{"formula": "AgCOBr", "sg": "Pmn2₁, No. 31", "xc": "PET-OMAD-S+D3(BJ) (machine-learned potential)", "frequency of the lowest Γ-point optical mode (negative values denote imaginary frequencies) [cm^-1]": 32.92}
{"formula": "YCo₃B₂", "sg": "P6/mmm, No. 191", "case": "under an applied pressure of 10 GPa", "xc": "GGA-PBEsol", "frequency of the lowest Γ-point optical mode (negative values denote imaginary frequencies) [cm^-1]": 173.6}
{"formula": "rutile hafnia", "sg": "P4₂/mnm, No. 136", "case": "biaxially strained by -1% in the (001) plane", "expt.": "unstrained HfO2 (monoclinic, P21/c): thermal conductivity 1.14 W/(m K); unstrained HfO2 (phase not stated): thermal conductivity 1.7 W/(m K) (298 K, typical insulator ceramic, specific gravity 9.0)", "xc": "GGA-PBEsol", "frequency of the lowest Γ-point optical mode (negative values denote imaginary frequencies) [cm^-1]": 95.27, "average κ_L at 300 K [W m-1 K-1]": 23.28, "lattice thermal conductivity κ_⊥ (normal to c) at 300 K [W m-1 K-1]": 20.25, "κ_L along the c axis at 300 K [W m-1 K-1]": 29.35, "lattice thermal conductivity (κ_xx + κ_yy + κ_zz)/3 at 300 K with one isotope per element [W m-1 K-1]": 23.39}
{"formula": "AgPbSeF", "sg": "P4/nmm, No. 129", "xc": "GGA-PBEsol", "frequency of the lowest Γ-point optical mode (negative values denote imaginary frequencies) [cm^-1]": 39.49, "orientationally averaged electronic relative permittivity ε_r,∞": 10.41, "directionally averaged long-wavelength refractive index": 3.226}